Calculated properties

crystal  space group  system  functional  remark  result
HfZr2S4Se2  P3m1  V substituting for Hf, 1 in 4  HSE06+D3(BJ)  doubtful  theoretical largest spacing between adjacent energy levels near the Fermi level 0.852 eV
CaAgGe2  P21/m  (010) surface, 8.5 Å film  DFT-LDA  -  density of states within about 0.2 eV of the Fermi energy 0.435 states/eV per atom